When inward migration of H at the mixed Mo/Si-terminated (110) surface of tetragonal MoSi2 (1.9 H atoms per nm², from the lowest-energy site up to 2.15 Å below the surface to the lowest-energy site 2.15–4.3 Å below it, without tunneling) is calculated with r2SCAN+rVV10 + harmonic transition-state theory on rescaled rev-vdW-DF2 geometries and vibrations (remark: not checked against measurements), the log₁₀(k/s⁻¹) at 200 °C is 6.5, the log₁₀(k/s⁻¹) at 300 °C is 7.7 and the log₁₀(k/s⁻¹) at 400 °C is 8.5.